Calculated properties

HSE06 predicts that the Nb–Ge complex (Nb_Zr–Ge_Zr) in monoclinic ZrO2 (P2_1/c) (charge 0, spin 1/2, about C1 symmetry, nucleus: Zr with 7 O at 2.05 to 2.28 Å, 3.65 Å from the atom with the most spin) (remark: hardly checked against measurements for such a metal; this charge is never the stable one; the isotropic part lacks core polarization) has an anisotropic component (A∥ − A_iso)/2 of the ⁹¹Zr hyperfine tensor of -1.44 MHz.
HSE06 gives a substitutional Ag impurity at the Hf site in HfZrO4 (Pc) (polar orthorhombic phase, Hf and Zr in alternate (001) planes, charge 0, spin 1/2, about C1 symmetry, nucleus: Zr with 7 O at 2.09 to 2.26 Å, 2.09 Å from the atom with the most spin) (remark: hardly checked against measurements for such a metal; the isotropic part lacks core polarization) an anisotropic component (A∥ − A_iso)/2 of the ⁹¹Zr hyperfine tensor of -0.81 MHz.
PBEsol on HSE06 geometries predicts that the Zr–B complex (Zr_Al–B_Al) in w-AlN (charge -1, spin 1, about Cs symmetry, nucleus: Zr with 5 N at 2.13 to 2.60 Å, part of the defect and with the most spin) (remark: hardly checked against measurements for such a metal; sensitive to the k-mesh; the orbital term is left out, and may be large; the isotropic part lacks core polarization) has an anisotropic component (A∥ − A_iso)/2 of the ⁹¹Zr hyperfine tensor of 6.27 MHz.
PBEsol on HSE06 geometries gives the vacancy–P complex (Vac_O–P_Si) in zircon (ZrSiO4) (charge 0, spin 1/2, about Cs symmetry, nucleus: Zr with 7 O at 2.12 to 2.28 Å, 3.67 Å from the atom with the most spin) (remark: hardly checked against measurements for such a metal; the orbital term is left out, and may be large; the isotropic part lacks core polarization) an anisotropic component (A∥ − A_iso)/2 of the ⁹¹Zr hyperfine tensor of 7.52 MHz.